{"formula": "(0001)-oriented beta-Si3N4 with surface concentrations of 6.0 NH2/nm2 and 6.0 NH/nm2", "case": "reaction N-H* + Si3H8 → N-SiH2(SiH3)* + SiH4 (first ligand exchange), 1.50 nm² cell", "xc": "r²SCAN+rVV10", "remark": "the saddle covers only part of the step", "H-Si distance at the transition state (a bond that the reaction forms) [Å]": 2.11, "Si-N distance at the transition state (a bond that the reaction forms) [Å]": 1.80, "N-H distance at the transition state (a bond that the reaction breaks) [Å]": 1.18, "Si-Si distance at the transition state (a bond that the reaction breaks) [Å]": 3.57, "lower bound on the transition state's imaginary frequency [cm-1]": 434}
{"formula": "2×1-reconstructed 3C-SiC(001) surface, otherwise fully H-terminated", "case": "reaction H2(g) + Cl* → H* + HCl(g) (exchange with a surface group; the two bonds swap partners) at a surface Si atom, a neighbouring Si bears H, 1.52 nm² cell", "xc": "r²SCAN+rVV10", "H-Si distance at the transition state (a bond that the reaction forms) [Å]": 1.76, "H-Cl distance at the transition state (a bond that the reaction forms) [Å]": 1.84, "H-H distance at the transition state (a bond that the reaction breaks) [Å]": 0.84, "Si-Cl distance at the transition state (a bond that the reaction breaks) [Å]": 2.63, "lower bound on the transition state's imaginary frequency [cm-1]": 478}